First-principles data

β-Ga2O3 (C2/m), Li on Ga's site next to a vacancy of O, on the Ga site with 6 O neighbours at a mean 2.00 Å and the O site with 3 Ga neighbours at a mean 1.87 Å, net spin 1 μB at charge -1 and 0 μB at charge -2, in a metastable form at charge -1 | DFT (r2SCAN) (remark: one charge is never the lowest (negative U); such barriers missed their lab check, and real ones can be far lower) | E_b,n (classical, CC diagram, q = -1 before capture): 0.00 eV | Marcus electron-capture barrier, q = -1: 0.00 eV
ordered Hf0.5Zr0.5O2 (Pc), sulfur on the oxygen site, on the O site with 2 Hf + 1 Zr neighbours at a mean 2.11 Å, net spin 1 μB at charge +3 and 0 μB at charge +2, in a metastable form at charge +2 | HISS (remark: one charge is never the lowest (negative U); the carrier changes its orbital on the way; the host also self-traps holes; from an extrapolated curve; such barriers missed their lab check, and real ones can be far lower) | classical activation energy for hole capture at charge +2, from the CC diagram: 0.00 eV